Gd2BiO2 (I4/mmm), (100) surface, 3.9 Å film by DFT-PBEsol (remark: doubtful) → DOS near E_F (about ±0.2 eV) 0.515 states/eV per atom, spin polarisation of the electronic states near the Fermi level -34.99 %
Pd4Cu5 (I4/mmm) by DFT (r2SCAN) → DOS near E_F (about ±0.2 eV) 0.484 states/eV per atom
AuAg4Sn, (010)-oriented slab, ≈9-Å-thick layer, indices in the ordered crystal's lattice basis by hybrid DFT (HSE06) → DOS near E_F (about ±0.2 eV) 0.287 states/eV per atom
CaIrCoSi2 (I-4m2), (100) surface plane, t_film = 5.9 Å by optB88-vdW → DOS near E_F (about ±0.2 eV) 0.750 states/eV per atom
Ba2AuCu (Amm2), (110) surface plane, t_film = 9.7 Å by DFT-PBEsol → DOS near E_F (about ±0.2 eV) 0.759 states/eV per atom
Pd6Sn2Si (P-62m) by hybrid DFT (HSE06) → DOS near E_F (about ±0.2 eV) 0.189 states/eV per atom
KAu3Sn3 (Pmmn), (100) surface plane, t_film = 11.6 Å by hybrid DFT (HSE06) → DOS near E_F (about ±0.2 eV) 0.311 states/eV per atom
Ba2SrCa (F-43m) by DFT-PBEsol → DOS near E_F (about ±0.2 eV) 1.558 states/eV per atom, arithmetic mean of the Voigt and Reuss shear moduli 6.82 GPa, Hill Young's modulus E_H 17.05 GPa, C11 14.62 GPa, C12 9.74 GPa, C44 13.14 GPa
Al2Cu (P21/m), (010) surface, 7.0 Å film by hybrid DFT (HSE06) (remark: doubtful) → DOS near E_F (about ±0.2 eV) 0.228 states/eV per atom
VSi2O6 (C2/c), (001) surface plane, t_film = 10.0 Å by DFT-PBEsol → DOS near E_F (about ±0.2 eV) 0.285 states/eV per atom, spin polarisation of the electronic states near the Fermi level 99.53 %, maximum spin magnetic moment on a single atom 1.192 μB
Sc6MoAs2 (P-62m), (10-10) surface plane, t_film = 18.8 Å by DFT-PBEsol → DOS near E_F (about ±0.2 eV) 0.828 states/eV per atom
PtAgBi2 (P-3m1), (10-10) surface plane, t_film = 3.8 Å by HSE12 → DOS near E_F (about ±0.2 eV) 0.184 states/eV per atom
PtPd8 (I4/mmm), (001) surface, 7.8 Å film by DFT (r2SCAN) → DOS near E_F (about ±0.2 eV) 1.898 states/eV per atom
TaZn3 (P63/mmc), (10-11) surface plane, t_film = 9.4 Å by DFT-PBEsol → DOS near E_F (about ±0.2 eV) 0.619 states/eV per atom
SrCuO2 (Cmcm), (100) surface, 5.4 Å film by HISS → DOS near E_F (about ±0.2 eV) 0.278 states/eV per atom
CaHgSn, (10-10)-oriented slab, approximately 8 Å thick, with Au on the outermost Hg sites by DFT (r2SCAN) → DOS near E_F (about ±0.2 eV) 0.468 states/eV per atom
SnC (R-3m), (11-20) surface, 3.5 Å film by r2SCAN+rVV10 → DOS near E_F (about ±0.2 eV) 0.507 states/eV per atom
Ba2SrPd (Immm) by DFT (r2SCAN) → DOS near E_F (about ±0.2 eV) 0.626 states/eV per atom
diyttrium carbide, (10-11)-oriented slab, slab thickness of about 9 Å by WC → DOS near E_F (about ±0.2 eV) 1.034 states/eV per atom
YNi2Sb2, (100)-oriented slab, about 9 Å thick, orientation given in the ordered crystal's axes, with iron in place of the outermost nickel by HSEsol → DOS near E_F (about ±0.2 eV) 0.310 states/eV per atom, spin polarisation of the electronic states near the Fermi level 9.19 %, maximum spin magnetic moment on a single atom 2.961 μB
PdAg2 (Pnma), (001) surface plane, t_film = 9.1 Å by DFT-PBEsol → DOS near E_F (about ±0.2 eV) 0.350 states/eV per atom
Rb2NiBr4Cl2 (I4/mmm) by r2SCAN+rVV10 → DOS near E_F (about ±0.2 eV) 0.133 states/eV per atom
TiRhPtAu (I-4m2), (100) surface plane, t_film = 7.9 Å by r2SCAN+SOC → DOS near E_F (about ±0.2 eV) 0.666 states/eV per atom
WIr3 (Pm-3m) by hybrid DFT (HSE06) → DOS near E_F (about ±0.2 eV) 0.505 states/eV per atom, average electron speed at the Fermi level 5.731 10⁵ m/s
La2YNi2B2N3 (I4/mmm), (100) surface plane, t_film = 3.6 Å by HISS (remark: doubtful) → DOS near E_F (about ±0.2 eV) 0.359 states/eV per atom
Zr2Pt2Ga (C2/c), (100) surface plane, t_film = 17.7 Å by MS-PBEl → DOS near E_F (about ±0.2 eV) 0.767 states/eV per atom
RhPt2Al4 (R-3m), (0001) surface, 13.7 Å film by TM → DOS near E_F (about ±0.2 eV) 0.130 states/eV per atom
Hf2TlC (P63/mmc), (10-10) surface, 14.3 Å film by MS-PBEl → DOS near E_F (about ±0.2 eV) 0.461 states/eV per atom
ScTiSi (P4/nmm), (001) surface plane, t_film = 21.5 Å by WC → DOS near E_F (about ±0.2 eV) 0.852 states/eV per atom
VW4Si10 (Fmmm), (010) surface, 7.8 Å film by DFT-PBEsol → DOS near E_F (about ±0.2 eV) 0.680 states/eV per atom
Ti2Ge (P-62m), (10-10) surface plane, t_film = 11.9 Å by hybrid DFT (HSE06) → DOS near E_F (about ±0.2 eV) 0.516 states/eV per atom
Sc3RhCu2 (P-3m1), (10-10) surface plane, t_film = 7.8 Å by DFT (r2SCAN) → DOS near E_F (about ±0.2 eV) 0.799 states/eV per atom